First-principles data

r2SCAN predicts that P at the Σ3 (112)[1-10] symmetric tilt grain boundary of bcc Mo (one solute atom per 0.73 nm²) (remark: not checked against measurements) has a free-surface segregation energy from a substitutional site in bulk Mo (negative if bound) (solute at its most stable site on either fracture surface) of -2.65 eV.
r2SCAN with a full core hole predicts that an O atom (neighbours Zn at 1.91 Å (which has 4 O), Zn at 1.97 Å (4 O), In at 2.08 Å (5 O), In at 2.56 Å (6 O)) in a-InGaZnO<sub>4</sub> (cooling rate 3 K/ps) (defect-free, quenched sample 2, 1 eV broadening, energy scale calibrated to ZnO's measured peak) (remark: not checked against measurements; a learned potential made the glass) has a peak cross-section of the O K-edge absorption (1st of 3 peaks) of 0.84 Mb, a peak cross-section of the O K-edge absorption (2nd of 3 peaks) of 0.63 Mb and a peak cross-section of the O K-edge absorption (3rd of 3 peaks) of 0.68 Mb.